{"formula": "the reaction Si3H8* → SiH3SiHSiH3* + H* on Co/Si-terminated CoSi(100) precovered with 1.9 (Cp) per nm²", "case": "1.56 nm² cell", "xc": "rev-vdW-DF2", "TS Si···H distance (bond cleavage) [Å]": 2.50, "modulus of the imaginary harmonic frequency of the transition structure on a rigid slab [1/cm]": 496, "Bader charge on the adsorbate in the transition state (net) [e]": -0.25, "ZPVE correction to the forward barrier height [eV]": -0.07}
{"formula": "SiH4(ads) → SiH3(ads) + H(ads) on Si-terminated CoSi2(111) at a Cp precoverage of 4.0 nm⁻²", "case": "slab cell with a surface area of 1.49 nm²", "xc": "rev-vdW-DF2", "remark": "the layer has a lower arrangement that the search missed; the barrier may be too high, as the path starts above the reactants' lowest state; the saddle has no imaginary mode on a rigid slab; the layer rearranges into a higher form than its reference, and a lower one may exist; DFT didn't follow the whole path", "TS Si···H distance (bond cleavage) [Å]": 1.56, "Bader charge on the adsorbate in the transition state (net) [e]": 0.00, "ZPVE correction to the forward barrier height [eV]": -0.02}